Simulation summary

Within r2SCAN+rVV10, P63/mmc Co(0001) on P42/mnm TaO2(100) is found to have an ideal work of separation of 1.95 J m⁻², a smallest cross-interface atomic separation of 1.98 Å and a contact potential difference of 0.493 eV. a vertical MoO3/WSeS heterostructure of monolayers was studied in r2SCAN+rVV10 with HSE06 band edges (remark: unreliable, as it has next to no gap; this method failed a lab check: barrier for holes), where its E_v(bottom layer) - E_v(top layer) equals 2.90 eV. a Pt (110) [Fm-3m]/TlCl (110) [Pm-3m] junction, coincidence cell 2 was studied in r2SCAN+rVV10 (remark: this method failed a lab check: work of separation), where its ideal work of separation equals 1.47 J m⁻². Within r2SCAN+rVV10 with HSE06 band edges, Fm-3m CaF2(110) on F-43m YNiBi(110) is found to have an E_v(film) - E_v(substrate) of -6.86 eV and an E_c(film) - E_c(substrate) of 2.41 eV. Within r2SCAN+rVV10, an InP (110) [F-43m]/TlBiS2 (10-14) [R-3m] junction, coincidence cell 2 is found to have an ideal work of separation of 0.741 J m⁻², a smallest cross-interface atomic separation of 2.57 Å and an interface dipole potential of 0.733 eV. P-3m1 MgCl2(0001) on P42/mnm MgH2(110) was studied in r2SCAN+rVV10, where its ideal work of separation equals 0.158 J m⁻², its smallest cross-interface atomic separation equals 2.92 Å and its interface dipole potential equals -0.241 eV. Within r2SCAN+rVV10 with HSE06 band edges, the NaI (100) [Fm-3m]/Ag2ZnSiS4 (010) [Pc] interface is found to have an E_v(film) - E_v(substrate) of -0.319 eV and an E_c(film) - E_c(substrate) of 1.17 eV. Within r2SCAN+rVV10, a SiSe2 (110) [Ibam]/ZnS (110) [F-43m] junction is found to have an ideal work of separation of 0.275 J m⁻², a smallest cross-interface atomic separation of 2.79 Å and an interface dipole potential of -0.560 eV. a ZnO (0001)A [P63mc]/HfO2 (111) [Fm-3m] junction, coincidence cell 2 was studied in r2SCAN+rVV10, where its ideal work of separation equals 1.78 J m⁻² and its smallest cross-interface atomic separation equals 1.94 Å. Within r2SCAN+rVV10, a LiBr (100) [Fm-3m]/SrP (10-10) [P-62m] junction is found to have an ideal work of separation of 0.844 J m⁻², a smallest cross-interface atomic separation of 2.40 Å and an interface dipole potential of 0.0971 eV. Within r2SCAN+rVV10 with HSE06 band edges, the CaPdF6 (11-20) [R-3]/InF3 (11-20) [R-3c] interface, coincidence cell 2 is found to have an E_v(film) - E_v(substrate) of 0.765 eV and an E_c(film) - E_c(substrate) of -1.24 eV. Within r2SCAN+rVV10, a CaSnF6 (01-12) [R-3]/B6As (01-12) [R-3m] junction is found to have an ideal work of separation of 2.96 J m⁻², a smallest cross-interface atomic separation of 1.40 Å and an interface dipole potential of 0.204 eV. Within r2SCAN+rVV10, a vertical HfSSe/Mo0.25W0.75Te2 heterostructure of monolayers (remark: unreliable, as it has next to no gap) is found to have an interfacial binding energy (E_b) of 15.8 meV/Å^2, an interlayer spacing of 3.67 Å and an interface dipole energy of 0.153 eV. Within r²SCAN, Ni2MoTa3B4 (space group Cm, #8) is found to have a volume per atom of 10.8 Å³ per atom. Fm-3m LiBr(110) on P-4m2 Ga2AsP(100) [zincblende (110)], fit 3 was studied in r2SCAN+rVV10 with HSE06 band edges, where its E_v(film) - E_v(substrate) equals -2.74 eV and its E_c(film) - E_c(substrate) equals 1.63 eV. Within r²SCAN, AlGaZnRu3 (space group P4mm, #99) is found to have a shear modulus of elasticity of 101 GPa and an elastic modulus (E) of 262 GPa.